Computed values

crystal  case  method  remark  thermodynamic energy threshold E_thr at 0 K [eV]
gas-phase dissociative ionization e⁻ + SiCl2(SMe) → SiCl2 + SMe⁺ (rearranged) + 2 e⁻  -  B2GP-PLYP-D3(BJ)//ωB97X-D3(BJ)  not checked against measurements  9.86
the gas-phase dissociative electron attachment e⁻ + PhNMe2 → Ph + NMe2⁻  parent molecule: N,N-dimethylaniline  CCSD(T)//ωB97X-D3(BJ)  not checked against measurements  3.50
process HfF4(AsH3)(g) + e⁻ → HfF3(AsH3)(g) + F⁺(g) + 2e⁻  -  CCSD(T)//ωB97X-D3(BJ)  not checked against measurements  24.37
gas-phase dissociative electron attachment e⁻ + TiF4(NCMe) → TiF3(NCMe) + F⁻  NCMe: acetonitrile  CCSD(T)//ωB97X-D3(BJ)  not checked against measurements; some of this molecule's thresholds have a large triples correction  2.11